r²SCAN+U predicts that Yb2NpO6 (P42/mnm) has an average QTAIM atomic volume of Yb of 12.4 Å^3, an average QTAIM atomic volume of Np of 14.1 Å^3 and an average QTAIM atomic volume of O of 14.7 Å^3.

r²SCAN+rVV10 gives C8H5NO3 (P21/c) an average QTAIM atomic volume of C of 9.8 Å^3, an average QTAIM atomic volume of H of 6.2 Å^3, an average QTAIM atomic volume of O of 14.8 Å^3 and an average QTAIM atomic volume of N of 15.1 Å^3.

DFT (r2SCAN) gives NiRuRh (Imm2) an average QTAIM atomic volume of Ni of 10.3 Å^3, an average QTAIM atomic volume of Ru of 13.6 Å^3 and an average QTAIM atomic volume of Rh of 13.9 Å^3.

r²SCAN+U+rVV10 predicts that Ag2CuCl6 (P21/c) has an average QTAIM atomic volume of Ag of 17.8 Å^3, an average QTAIM atomic volume of Cu of 11.0 Å^3 and an average QTAIM atomic volume of Cl of 25.9 Å^3.